DFT results

Crystal; System; Theory; Remark; Result
bare (110)-oriented molybdenum surface; "surface Mo atom (bonded to 10 Mo, and to C and Al of the adsorbate; 0.1 Å above the adsorbate-free surface's top heavy atom; one of 3 alike) beside intact adsorbed AlMe3, at a coverage of 0.89/nm²"; PBEsol ΔSCF on r2SCAN+rVV10 geometries; "its lab check passed, but had no case like this; at best metastable, as a reacted form is lower"; "Mo 3d5/2 binding energy (referenced to the Fermi level, calibrated to one measured line) 227.75 eV; Mo 3d5/2 CLS relative to the substrate component -0.15 eV"
α-cristobalite SiO2(101) with 4.9 single silanols per nm²; "Mo atom (in Cl4HMoO; bonded to O and 4 Cl, and to O of the surface) of the adsorbed product of the step O-H* + MoOCl4 → O-MoCl4(OH)*, coverage 0.61 per nm²"; PBEsol ΔSCF on r2SCAN+rVV10 geometries; "its lab check passed, but had no case like this; its calibration, in a metal, may not carry over; the product may have lower forms; less sure, as electrons probably drifted into a level that the hole pulls down; functionals disagree widely; less sure for a transition metal in a compound"; Mo 3d5/2 binding energy (referenced to the vacuum level of the adsorbate-free surface, calibrated to one measured line) 238.69 eV
bare Cu(100); "Mo atom (in ClMoO2; bonded to 2 O and Cl, and to Cu of the surface) of reacted MoO2Cl2 (split into ClMoO2 (on Cu) and Cl (on Cu)), coverage 0.99 per nm²"; r2SCAN ΔSCF on r2SCAN+rVV10 geometries; "its lab check passed, but had no case like this; its calibration, in a metal, may not carry over; other products may be lower; less sure for a transition metal in a compound"; Mo 3d5/2 binding energy (referenced to the Fermi level, calibrated to one measured line) 229.35 eV
NH2/H-terminated Si(100)-(2×1) (one of each per dimer, all NH2 on the same side of the dimer row); "Mo atom (in Cl2MoO; bonded to O and 2 Cl, and to 2 N of the surface) of reacted MoO2Cl2 (split into Cl2MoO (on N) and O (on Si)), at a coverage of 0.85/nm²"; PBEsol ΔSCF on r2SCAN+rVV10 geometries; "its lab check passed, but had no case like this; its calibration, in a metal, may not carry over; other products may be lower; less sure, as electrons probably drifted into a level that the hole pulls down; less sure for a transition metal in a compound"; Mo 3d5/2 binding energy (referenced to the vacuum level of the adsorbate-free surface, calibrated to one measured line) 233.58 eV